DFT results

1. GaN(0001) with 75% of a monolayer of Cl, counted per top Ga atom, one impact of a neutral 25 eV Kr atom, incident along the normal, on a line that passes 1.42 Å from Cl 1.8 Å above the top and 0.16 Å from Ga 0.1 Å below the top, slab at 0 K: r2SCAN molecular dynamics (remark: one trajectory, not a mean) greatest recoil energy of any of the slab's Cl atoms 5.43 eV